Ca₂Ni₂Ge in Fdd2 by r2SCAN meta-GGA => mean Bader charge (Ca) 1.30 e, mean Bader charge (Ni) -0.86 e, mean Bader charge (Ge) -0.89 e
Ti₂WGa₂ in P4/mbm by r2SCAN meta-GGA => mean Bader charge (Ti) 1.31 e, mean Bader charge (W) -0.51 e, mean Bader charge (Ga) -1.05 e
Sc₃Co₄P₄ in Immm by r2SCAN meta-GGA => mean Bader charge (Sc) 1.57 e, mean Bader charge (Co) -0.07 e, mean Bader charge (P) -1.11 e
CaY3Ag4 in P4/mmm by r2SCAN meta-GGA => mean Bader charge (Ca) 1.33 e, mean Bader charge (Y) 1.59 e, mean Bader charge (Ag) -1.52 e
HfZrIrPd in F4̄3m by r2SCAN meta-GGA => mean Bader charge (Hf) 1.67 e, mean Bader charge (Zr) 1.66 e, mean Bader charge (Ir) -2.14 e, mean Bader charge (Pd) -1.19 e
YNi3AuB in P6/mmm by r2SCAN meta-GGA => mean Bader charge (Y) 1.76 e, mean Bader charge (Ni) -0.20 e, mean Bader charge (Au) -0.83 e, mean Bader charge (B) -0.32 e
FeNi₂PdPt in P2₁/m by r2SCAN meta-GGA => mean Bader charge (Fe) 0.70 e, mean Bader charge (Ni) 0.03 e, mean Bader charge (Pd) -0.20 e, mean Bader charge (Pt) -0.56 e
Hf2Zr2Co2In5 in P2/m by r2SCAN meta-GGA => mean Bader charge (Hf) 1.37 e, mean Bader charge (Zr) 1.26 e, mean Bader charge (Co) -1.33 e, mean Bader charge (In) -0.52 e
SnCl₂F₂ (tin(IV) dichloride difluoride) in P1̄ by r2SCAN+rVV10 => mean Bader charge (Sn) 2.48 e, mean Bader charge (Cl) -0.50 e, mean Bader charge (F) -0.74 e
Ba₅LaSe₆ in C2/m by r2SCAN+rVV10 => mean Bader charge (Ba) 1.38 e, mean Bader charge (La) 1.80 e, mean Bader charge (Se) -1.45 e
CsCoC₄O₄ in I4̄ by r2SCAN meta-GGA => mean Bader charge (Cs) 0.93 e, mean Bader charge (Co) 0.59 e, mean Bader charge (C) 0.88 e, mean Bader charge (O) -1.26 e
ScNbIr₂Bi₂ in Pmn2₁ by r2SCAN meta-GGA => mean Bader charge (Sc) 1.59 e, mean Bader charge (Nb) 1.39 e, mean Bader charge (Ir) -1.55 e, mean Bader charge (Bi) 0.06 e